Task: estimate the hybrid DFT (HSE06) result for a neutral Pt-on-Zn antisite (site 1 of 5) in Sr2PtZn7 in P-4m2 (30-atom cell, from the pure elements) (remark: doubtful: it includes the strain energy of another functional's geometry).
Answer: formation energy E$_f$ -1.4 eV

Task: estimate the SCAN result for a neutral O vacancy in SrTaNO2 in I4cm (40-atom cell, from the pure elements) (remark: doubtful: it includes the strain energy of another functional's geometry).
Answer: formation energy E$_f$ 6.6 eV

Task: estimate the r2SCAN+rVV10 result for a neutral vacant iridium site (Va$_{\mathrm{Ir}}$) in IrNiCu$_2$Al$_4$ in No. 35 (32-atom cell, chemical potentials of the pure elements).
Answer: formation energy E$_f$ 3.1 eV

Task: estimate the BEEF-vdW result for a neutral vacant palladium site (Va$_{\mathrm{Pd}}$) (site 3 of 4) in VPd$_9$Zn$_2$ in No. 123 (48-atom cell, chemical potentials of the pure elements) (remark: doubtful: it includes the strain energy of another functional's geometry).
Answer: formation energy E$_f$ 1.0 eV